Crystal  Space group  Case  Method  Remark  Result
Al$_3$NP$_2$  P3m1  lattice parameters set to Ga$_3$NP$_2$ values  PET-OMat-S (machine-learned potential)  -  modulus of rigidity (Hill average) 42.99 GPa; Young's modulus (Voigt–Reuss–Hill average) 110.1 GPa; stiffness matrix element C11 131.3 GPa; stiffness matrix element C12 57.58 GPa; stiffness matrix element C13 46.30 GPa; stiffness matrix element C33 197.3 GPa
ordered Ge$_{0.25}$Si$_{0.75}$C  P3m1  -  PBE  -  stiffness matrix element C33 503.5 GPa; stiffness matrix element C44 149.1 GPa
MnCoPt$_6$  P4/mmm  -  r²SCAN  -  heat of formation -0.33 eV atom⁻¹
Ti$_4$CN$_3$  Pm$\bar{3}$m  under 10 GPa  PET-MAD-S 1.6 (machine-learned potential)  -  lowest ω$_{opt}$(Γ) (< 0 if imaginary) 223.1 cm⁻¹
NiCuAl$_2$  P4/mmm  biaxial ε$_∥$ = +1.5%, (001) plane  PBE  without LO-TO splitting  top zone-centre optical mode 354 cm⁻¹
MgCo4S6  R-3  -  PET-OMat-S (machine-learned potential)  -  modulus of rigidity (Hill average) 57.76 GPa; Young's modulus (Voigt–Reuss–Hill average) 148.6 GPa; stiffness matrix element C11 190.9 GPa; stiffness matrix element C12 69.70 GPa; stiffness matrix element C13 79.97 GPa; stiffness matrix element C33 202.3 GPa
Sn2Si6C5Ge3  P3m1  -  GFN1-xTB (tight binding)  -  density of electronic states g(E) within roughly 0.4 eV on either side of the Fermi level 0.134 states/eV per atom
Mg$_4$HfSnO$_8$  P2/m  -  PBEsol  -  electron effective mass m* 0.39 m₀
Ta2AsP  P-6m2  +3% uniaxial strain along [11-20]  r²SCAN  -  calculated bandgap energy 0.00 eV
TiRhAl$_2$  I4/mmm  lattice parameters set to TiCoAl$_2$ values  WC  -  density of electronic states g(E) within roughly 0.2 eV on either side of the Fermi level 0.787 states/eV per atom; mean magnitude of the group velocity on the Fermi surface 2.390 10⁵ m/s; spin polarization P close to the Fermi level 73.88 %; largest local spin magnetic moment μ$_{spin}$ 0.902 Bohr magnetons
HoDy$_2$Ni  Pnma  -  PBE  4f levels left out  calculated gap between occupied and unoccupied bands at the sampled k-points (may overestimate the band gap, reported as 0 below 0.1 eV) 0.00 eV
Tl₂InScF₆  Fm3̄m  -  PET-OMat-S (machine-learned potential)  without LO-TO splitting  top zone-centre optical mode 487 cm⁻¹
In4SeS3  Pm  +1.2% shear strain between [001] and [010]  PBEsol  doubtful: the k-points may have missed a band edge, or a crossing of bands  electron effective mass m* 0.31 m₀
Mg$_7$Ta  Fm$\bar{3}$m  -  PBE  doubtful  density of electronic states g(E) within roughly 0.2 eV on either side of the Fermi level 0.395 states/eV per atom
Pb$_3$CoNb$_2$O$_9$  Cm  -  PBE+U  -  a 5.762 angstrom; lattice constant b 17.32 angstrom; unit-cell edge length c 4.265 angstrom; conventional-cell β 90.50 deg
ZrHfP2Cl2  -  sheet  LDA  -  calculated bandgap energy 2.02 eV